According to DFT (r2SCAN), Eu3BiHf4O14 [R-3m] has a site moments (Eu) of 5.99 μB.
At the r²SCAN+U+rVV10 level, CrH2Cl6 [#15] shows a site moments (Cr) of 2.14 μB.
According to DFT (r2SCAN), Li4BaYb2As4 [#71] has a site moments (Yb) of 0.22 μB.
According to DFT (r2SCAN), Co2NiPdN [#123] has a site moments (Co) of 1.80 μB, a site moments (Ni) of 0.61 μB, a site moments (Pd) of 0.23 μB and a site moments (N) of 0.13 μB.
According to r²SCAN+U, K2RhNp3O12 [#1] has a site moments (Rh) of 0.50 μB.
According to DFT (r2SCAN), HfTiIrCu [#216] has a site moments (Ti) of 0.06 μB.
According to r²SCAN+U, Ag2CrH2F8 [#12] has a site moments (Ag) of -0.25 μB and a site moments (Cr) of 2.22 μB.
At the r²SCAN+U level, SrVMoO6 [#1] shows a site moments (V) of 0.73 μB.
At the DFT (r2SCAN) level, V3WRu2 [#123] shows a site moments (W) of -0.06 μB and a site moments (Ru) of -0.10 μB.
According to DFT (r2SCAN), B2 neptunium monoarsenide has a site moments (Np) of 3.76 μB and a site moments (As) of -0.25 μB. In the lab, NpAs (NaCl type, Fm-3m) shows an ordered moment of 2.5 μB (for Np).
According to DFT (r2SCAN), Ba8IrPt2In [#10] has a site moments (In) of 0.07 μB.
At the r²SCAN+U level, EuCrF5 [P21/c] shows a site moments (Eu) of 6.46 μB and a site moments (Cr) of 2.65 μB.
At the r²SCAN+U level, MnPo2O6 [#14] shows a site moments (Mn) of 2.59 μB.
At the DFT (r2SCAN) level, Na2UPuS4 [#10] shows a site moments (U) of 2.47 μB and a site moments (Pu) of 4.86 μB.
At the DFT (r2SCAN) level, MnFe2PtN [P4/mmm] shows a site moments (Mn) of 3.19 μB, a site moments (Fe) of 2.74 μB and a site moments (Pt) of 0.42 μB.
According to DFT (r2SCAN), ZrTi2Co [#123] has a site moments (Ti) of -0.09 μB and a site moments (Co) of 1.40 μB.
According to r²SCAN+U+rVV10, Cs2LiMnBr6 [#164] has a site moments (Mn) of 4.16 μB and a site moments (Br) of -0.05 μB.
At the DFT (r2SCAN) level, Rb2Cd3ZnF12 [R-3m] shows a site moments (Cd) of 0.11 μB and a site moments (Zn) of 0.26 μB.
According to r²SCAN+U, Mn2FeO4 [#12] has a site moments (Fe) of -3.71 μB.
According to r²SCAN+rVV10, CsMgPdCl6 [#5] has a site moments (Pd) of 0.54 μB.
According to r²SCAN+rVV10, CaPaCl6 [#12] has a site moments (Pa) of 0.92 μB.
At the DFT (r2SCAN) level, Ni21Pt2B6 [#225] shows a site moments (Pt) of 0.05 μB.
At the DFT (r2SCAN) level, BaSrCa4 [#216] shows a site moments (Ba) of 0.09 μB and a site moments (Sr) of -0.09 μB.
At the r²SCAN+U+rVV10 level, Rb2NiI5 [I4mm] shows a site moments (Ni) of 1.30 μB.